Simulation summary

pristine Cu2O (111) facet, surface Cu atom (bonded to O; 1.2 Å below the surface's top heavy atom; one of 4 alike) by r2SCAN ΔSCF on r2SCAN+rVV10 geometries (remark: its lab check passed, but had no case like this; another termination may be more stable; the surface is metastable, as it has a lower form; its calibration, in a metal, may not carry over; less sure for a transition metal in a compound) -> Cu 2p3/2 binding energy (referenced to the vacuum level, calibrated to one measured line) 937.54 eV